B for Si in plane 5 (site 4, with 4 Si as neighbours) at a contact of amorphous Ti0.50Si0.50 on Si, sample 1 / HSE06 with spin–orbit coupling / bulk-to-site segregation energy: -0.752 eV / shift in the Schottky barrier for electrons: 0.906 eV